r2SCAN on HSE06 geometries run on bixbyite In2O3, zirconium-on-indium substitution next to a magnesium-on-indium substitution, q = +1, S = 1/2, 6-fold and 6-fold coordinated In sites with mean O–In distances of 2.18 and 2.19 Å, approximate C1 symmetry finished: net spin on all the In atoms = -0.03 electrons, net spin on all the Mg atoms = -0.01 electrons, net spin on all the O atoms = 1.03 electrons, net spin on all the Zr atoms = 0.00 electrons